Computed values

Task: estimate the vdW-DF-cx result for O_P (next to 1 Mg and 3 Sn) in SnMgP₂ (space group P3m1) (substitution level 1/18) (remark: doubtful).
Answer: total spin moment ms of the cell 0.452 Bohr magnetons and largest atomic spin magnetic moment 0.047 Bohr magnetons

Task: estimate the PBE+D3(BJ) result for Vac_Cd⁰ in wurtzite cadmium selenide (supercell of 36 atoms) (remark: doubtful).
Answer: total spin moment ms of the cell 0.499 Bohr magnetons and largest atomic spin magnetic moment 0.100 Bohr magnetons

Task: estimate the GGA-PBE result for N_O (next to 5 Mg and 1 Zn) in ZnMg₅O₆ (space group C2/m) (substitution level 1/12).
Answer: total spin moment ms of the cell 0.999 Bohr magnetons and largest atomic spin magnetic moment 0.412 Bohr magnetons

Q: What does DFT-LDA give for Vac_Sc⁰ (site 3 of 3) in InSc₃YN₅ (space group Cm) (supercell of 30 atoms) (remark: doubtful)?
A: The total spin moment ms of the cell is 0.199 Bohr magnetons and the largest atomic spin magnetic moment is 0.024 Bohr magnetons.

Q: What does r²SCAN+rVV10 give for a neutral N vacancy (site 1 of 4) in AlB3N4 (space group Pm) (32-atom cell)?
A: The total spin moment ms of the cell is 1 Bohr magnetons and the largest atomic spin magnetic moment is 0.139 Bohr magnetons.

Task: estimate the r²SCAN result for F_O (site 2 of 2) in barium peroxide (space group Pnma) (substitution level 1/16).
Answer: total spin moment ms of the cell 1 Bohr magnetons and largest atomic spin magnetic moment 0.282 Bohr magnetons

Q: What does r²SCAN+D4 give for Na_Mg in ZnMg₂O₃ (space group P-3m1) (substitution level 1/8)?
A: The total spin moment ms of the cell is 1 Bohr magnetons and the largest atomic spin magnetic moment is 0.168 Bohr magnetons.

Q: What does GGA-PBE give for P_S (next to 1 Mg and 3 Zn) in Zn₂CdMgS₄ (space group R3m) (dopant: P, 25%) (remark: doubtful)?
A: The total spin moment ms of the cell is 0.183 Bohr magnetons and the largest atomic spin magnetic moment is 0.066 Bohr magnetons.

Task: estimate the GGA-PBE result for a neutral Si vacancy in Ge7Si (space group P3m1) (32-atom cell).
Answer: total spin moment ms of the cell 0.002 Bohr magnetons and largest atomic spin magnetic moment 0.000 Bohr magnetons

Q: What does GGA-PBE give for Vac_Sr⁰ (9-fold site) in strontium disilicide (space group Pnma) (supercell of 24 atoms) (remark: doubtful: the moment doesn't fit the electron count, so bands are partly filled on this k-mesh)?
A: The total spin moment ms of the cell is 0.746 Bohr magnetons and the largest atomic spin magnetic moment is 0.057 Bohr magnetons.

Q: What does DFT-LDA give for W_Nb in tetragonal spinel lithium zinc niobate (substitution level 1/4) (remark: doubtful)?
A: The total spin moment ms of the cell is 0.099 Bohr magnetons and the largest atomic spin magnetic moment is 0.046 Bohr magnetons.

Task: estimate the GGA-PBE result for Vac_Sc⁰ in AlSc₂N₃ (space group I4/mmm) (supercell of 30 atoms) (remark: doubtful: the moment doesn't fit the electron count, so bands are partly filled on this k-mesh).
Answer: total spin moment ms of the cell 0.530 Bohr magnetons and largest atomic spin magnetic moment 0.081 Bohr magnetons

Q: What does revPBE give for Ge_B in KBBF (Be₂KBO₃F₂) (substitution level 1/4)?
A: The total spin moment ms of the cell is 1 Bohr magnetons and the largest atomic spin magnetic moment is 0.487 Bohr magnetons.

Task: estimate the GGA-PBEsol result for Vac_Ga⁰ in α2-GaTi₃ (supercell of 24 atoms) (remark: doubtful: the moment doesn't fit the electron count, so bands are partly filled on this k-mesh).
Answer: total spin moment ms of the cell 0.700 Bohr magnetons and largest atomic spin magnetic moment 0.034 Bohr magnetons

Q: What does r²SCAN give for a neutral Sb vacancy (site 6 of 6) in GaAl5Sb6 (space group Cm) (36-atom cell) (remark: doubtful)?
A: The total spin moment ms of the cell is 0.250 Bohr magnetons and the largest atomic spin magnetic moment is 0.032 Bohr magnetons.

Task: estimate the HSEsol result for Sb_Se (site 2 of 4) in WSSe (space group P3m1) (substitution level 1/12) (remark: doubtful).
Answer: total spin moment ms of the cell 0.500 Bohr magnetons and largest atomic spin magnetic moment 0.096 Bohr magnetons

Task: estimate the r²SCAN result for Bi_Tl⁰ in thallium bismuth sulfide (space group R-3m) (28-atom supercell at +1.5% (0001) epitaxial strain) (remark: doubtful).
Answer: total spin moment ms of the cell 0.138 Bohr magnetons and largest atomic spin magnetic moment 0.045 Bohr magnetons

Task: estimate the GGA-PBEsol result for a neutral O interstitial in CrBO3 (space group R-3c) (40-atom cell).
Answer: total spin moment ms of the cell 24 Bohr magnetons and largest atomic spin magnetic moment 2.837 Bohr magnetons

Task: estimate the SCAN result for Bi_Sn in SnTiBa₂O₆ (space group Fm-3m) (substitution level 1/4) (remark: doubtful).
Answer: total spin moment ms of the cell 0.408 Bohr magnetons and largest atomic spin magnetic moment 0.082 Bohr magnetons

Task: estimate the GGA-PBEsol result for Vac_Zn⁰ (site 2 of 2) in Zn₂MgO₃ (space group P3m1) (biaxial ε∥ = +0.75% in (0001) ({111} in cubic indices), 24 atoms/cell).
Answer: total spin moment ms of the cell 2 Bohr magnetons and largest atomic spin magnetic moment 0.270 Bohr magnetons

Task: estimate the GGA-PBEsol result for Vac_N⁰ in Sr₂BN₂Br (space group R-3m) (supercell of 24 atoms).
Answer: total spin moment ms of the cell 0.925 Bohr magnetons and largest atomic spin magnetic moment 0.072 Bohr magnetons

Q: What does DFT-LDA give for P_S in Sn₂SSe₃ (space group P3m1) (substitution level 1/4) (remark: doubtful)?
A: The total spin moment ms of the cell is 0.003 Bohr magnetons and the largest atomic spin magnetic moment is 0.000 Bohr magnetons.

Q: What does r²SCAN give for Vac_Ga⁰ in spinel zinc gallate (supercell of 28 atoms)?
A: The total spin moment ms of the cell is 3 Bohr magnetons and the largest atomic spin magnetic moment is 0.401 Bohr magnetons.

Task: estimate the GGA-PBEsol result for Se_As (site 3 of 5) in Al₃Ga₃As₅Sb (space group P3m1) (substitution level 1/15) (remark: doubtful).
Answer: total spin moment ms of the cell 0.000 Bohr magnetons and largest atomic spin magnetic moment 0.000 Bohr magnetons